Calculated properties

monoclinic Lu2BiAsO8 in C2, monoclinic by r²SCAN → enthalpy of formation -2.36 eV per atom
SnGe3Si in Imm2 by HSE06 → enthalpy of formation 0.07 eV per atom
ScAgS2 in P-3m1 by r2SCAN+rVV10 (remark: doubtful: it includes the strain energy of another functional's geometry) → enthalpy of formation -1.49 eV per atom
tetragonal Sc2TiGaC in P4/mmm, tetragonal by r²SCAN → enthalpy of formation -0.77 eV per atom
tetragonal Cs2CuAuBr6 in I4/mmm, tetragonal by r²SCAN → enthalpy of formation -1.20 eV per atom
CuSn2As3 in Cc by PET-MAD-S 1.6 (machine-learned potential) → enthalpy of formation -0.08 eV per atom
Rh3P3I4Cl2 in Cm by MACE-MPA-0+D3(BJ) (machine-learned potential) → enthalpy of formation -0.65 eV per atom
SrCu3S3O in Pm by r²SCAN → enthalpy of formation -0.77 eV per atom
tetragonal TiRh2Al in P4/mmm, tetragonal by LDA → enthalpy of formation -0.95 eV per atom
monoclinic ZrTiHfS6 in Cm, monoclinic by r2SCAN+D3(BJ) → enthalpy of formation -1.77 eV per atom
monoclinic TiTaAl6 in C2/m, monoclinic by PET-OMAD-S (machine-learned potential) → enthalpy of formation -0.36 eV per atom
FePb2 in Fmmm by LDA (remark: doubtful: it includes the strain energy of another functional's geometry) → enthalpy of formation 0.29 eV per atom
Be2SnGeP2As2 in C2 by r²SCAN → enthalpy of formation -0.27 eV per atom
CaGe2Br6 in R-3m by LDA → enthalpy of formation -1.48 eV per atom
orthorhombic Fe2InPb in Imm2, orthorhombic by PET-OMat-S (machine-learned potential) → enthalpy of formation 0.21 eV per atom
LiSc2TaO6 in P21/c by LDA (remark: doubtful: it includes the strain energy of another functional's geometry) → enthalpy of formation -3.45 eV per atom
hexagonal Sc3AlO in P63/mmc, hexagonal by MS-PBEl → enthalpy of formation -1.38 eV per atom
orthorhombic Rh3Pd3Zn3InGa2 in Cmm2, orthorhombic by LDA (remark: doubtful: it includes the strain energy of another functional's geometry) → enthalpy of formation -0.54 eV per atom
La2ScIn3Te6 in Cm by TM (remark: doubtful: it includes the strain energy of another functional's geometry) → enthalpy of formation -0.91 eV per atom
tetragonal TaWGeSi3 in P4mm, tetragonal by r2SCAN-L (remark: doubtful: it includes the strain energy of another functional's geometry) → enthalpy of formation -0.14 eV per atom
tetragonal BeAg2SnS4 in I-4, tetragonal by r²SCAN → enthalpy of formation -0.57 eV per atom
monoclinic ZnPbAsSb in Cc, monoclinic by r2SCAN+rVV10 → enthalpy of formation -0.03 eV per atom
K2NaBi in F-43m by LDA → enthalpy of formation -0.44 eV per atom
beta-molybdenum diboride in R-3m, rhombohedral by r2SCAN-L → enthalpy of formation -0.41 eV per atom; vs experiment: MoB2 (phase not stated): formation enthalpy -23 kcal/mol (298 K)
CuHfN2 in I41/amd by r2SCAN+rVV10 → enthalpy of formation -0.90 eV per atom
orthorhombic ZnBiI in Cmcm, orthorhombic by r2SCAN+D3(BJ)-ATM → enthalpy of formation -0.38 eV per atom
SrRu2As2 in I4/mmm by SCAN (remark: doubtful: it includes the strain energy of another functional's geometry) → enthalpy of formation -0.80 eV per atom
InBiSb2O6 in Pc by PBEsol → enthalpy of formation -1.31 eV per atom
Au2SnSb in R3m by MACE-MPA-0 (machine-learned potential) → enthalpy of formation -0.08 eV per atom
hexagonal ZrAuGa in P63/mmc, hexagonal by SCAN+rVV10 → enthalpy of formation -0.82 eV per atom
tetragonal lithium rubidium molybdate in I-4, tetragonal by r²SCAN → enthalpy of formation -2.31 eV per atom
hexagonal NbPdGa in P-6m2, hexagonal by r²SCAN → enthalpy of formation -0.44 eV per atom